Simulation summary

tribarium silicate (Ba₃SiO₅) (I4/mcm), niobium substitutional on silicon (Nb_Si), 1 of 4 replaced by DFT (r2SCAN) → length of lattice vector a 7.297 Å, lattice constant c 11.59 Å, mean dopant–neighbour distance over the 4 closest atoms 1.878 Å, change in average atomic volume 2.768 %
Al₃ZnNi₄ (P4/mmm) by AM05 → average DOS within approximately ±0.2 eV of the Fermi level 0.442 states/eV per atom
Pt₉MnLa₂ (P4/mmm), neutral vacancy on the platinum sublattice (V_Pt) (site 3 of 4), 24-site supercell by WC → average DOS within approximately ±0.4 eV of the Fermi level 0.676 states/eV per atom, spin polarisation in the vicinity of the Fermi level 10.39 %, total spin magnetic moment of the cell 8.892 Bohr magnetons, maximum site-projected spin moment 4.003 Bohr magnetons
CuBa₂Ge₂O₇(100) surface (P4̄2₁m), 8.5 Å thin film by hybrid DFT (HSE06) → net magnetic moment μ 0.08 μB/atom
MgBeCd2Te4 (Cm), (010) surface, 4.4 Å film by hybrid DFT (HSE06) → specific surface energy 0.20 J/m²
RhMgSi₂ (Cmcm), neutral nitrogen at an interstitial site (Nᵢ), 32-site supercell by optB88-vdW → average DOS within approximately ±0.4 eV of the Fermi level 0.263 states/eV per atom
WTi2IrO8 (Cmm2), neutral Ti vacancy (site 2 of 2), 24-atom cell, from the pure elements by optB88-vdW (remark: doubtful: it includes the strain energy of another functional's geometry) → defect formation enthalpy ΔH_f 8.36 eV
GaZnFe₄(100) surface (C2/m), 14.0 Å thin film by HISS → average DOS within approximately ±0.2 eV of the Fermi level 0.209 states/eV per atom, spin polarisation in the vicinity of the Fermi level 7.47 %, maximum site-projected spin moment 2.983 Bohr magnetons